formula & space group & method & result \\
\hline
Ag$_{4}$MgSn$_{3}$Sr$_{2}$ & P$\bar{4}$m2, no. 115 & r2SCAN meta-GGA & avg. Bader charge (Sr) 1.41 e; avg. Bader charge (Mg) 1.42 e; avg. Bader charge (Ag) -0.79 e; avg. Bader charge (Sn) -0.36 e \\
Ba$_{3}$InLaO$_{6}$ & R$\bar{3}$c, no. 167 & r2SCAN meta-GGA & avg. Bader charge (Ba) 1.54 e; avg. Bader charge (La) 2.00 e; avg. Bader charge (In) 1.80 e; avg. Bader charge (O) -1.40 e \\
CuGaPdZr & F$\bar{4}$3m, no. 216 & r2SCAN meta-GGA & avg. Bader charge (Zr) 1.61 e; avg. Bader charge (Pd) -1.13 e; avg. Bader charge (Cu) -0.45 e; avg. Bader charge (Ga) -0.03 e \\
Ti5Zn & Cmmm & r2SCAN meta-GGA & avg. Bader charge (Ti) 0.40 e; avg. Bader charge (Zn) -1.61 e \\
NaSb & P2$_{1}$/c, no. 14 & r²SCAN+rVV10 & avg. Bader charge (Na) 0.82 e; avg. Bader charge (Sb) -0.82 e \\
Ga14AlSn & P4/mmm & r2SCAN meta-GGA & avg. Bader charge (Ga) -0.04 e; avg. Bader charge (Al) 0.57 e; avg. Bader charge (Sn) 0.05 e \\
Hf3CrCo8 & R3m & r2SCAN meta-GGA & avg. Bader charge (Hf) 1.46 e; avg. Bader charge (Cr) 0.49 e; avg. Bader charge (Co) -0.61 e \\
Ba2BeSb2 & Ibam & r²SCAN+rVV10 & avg. Bader charge (Ba) 1.29 e; avg. Bader charge (Be) 1.31 e; avg. Bader charge (Sb) -1.95 e \\